Calculated properties

[r²SCAN+rVV10, against HSE06's band edges] monoclinic CdCa2As2 in Cm, carbon at the arsenic position: depth of the deepest energy level introduced by carbon = 0.21 eV, carbon acceptor depth relative to the valence band edge = 0.21 eV